When BaCaC4N4S4 [C2] is calculated with HSE (remark: without LO-TO splitting), the highest Γ-point phonon frequency is 2145 cm⁻¹.
When AlBP2 [P-4m2] (at 4 GPa) is calculated with r²SCAN (remark: without LO-TO splitting), the highest Γ-point phonon frequency is 693 cm⁻¹.
When LaAgPdIn [R3m] is calculated with GGA-PBEsol (remark: without LO-TO splitting), the highest Γ-point phonon frequency is 161 cm⁻¹.
When B19 NbPt (+3.6% shear, axes [010] and [001]) is calculated with SG4 (remark: without LO-TO splitting), the highest Γ-point phonon frequency is 216 cm⁻¹.
We ran r2SCAN+D3(BJ) on NbS2F2 [P-1] (at 4 GPa) (remark: without LO-TO splitting) and found that its highest Γ-point phonon frequency is 603 cm⁻¹.
When HfGe2 (hafnium digermanide) [Fddd] is calculated with HSE (remark: without LO-TO splitting), the highest Γ-point phonon frequency is 242 cm⁻¹.
We ran rev-vdW-DF2 on α-oxygen (remark: without LO-TO splitting) and found that its highest Γ-point phonon frequency is 1551 cm⁻¹.
We ran spline MEAM (force field) on W (wolfram) [Pm-3n] (+1.5% biaxial (001) strain at constant perpendicular cell length) (remark: without LO-TO splitting) and found that its highest Γ-point phonon frequency is 233 cm⁻¹.